Computed values

Crystal & System & Method & Remark & Core-level O 1s binding-energy shift (relative to the mean line 3 to 5.5 Å from the metal in the monoclinic ZrO2(010) without the defect) [eV] \\
\hline
m-ZrO2(010) with TiN(001) top and bottom electrodes and 5.5 additional O atoms per nm² & O atom (bonded to 1 H at 1.02 Å, 1 Ti at 2.02 Å and 1 Zr at 2.06 Å; bonded to the added H; 2.0 Å into the monoclinic ZrO2(010) from the electrode's outer plane) at H on O's site (2.0 Å into the monoclinic ZrO2(010) from the electrode's outer plane) in a stack & LAK ΔSCF on r2SCAN geometries & atoms' shifts narrowly missed their lab check; one small model of the interface; includes a wider rearrangement of the stack; atoms move off their sites; the shift's zero is unsure by a few tenths of an eV & 0.55 \\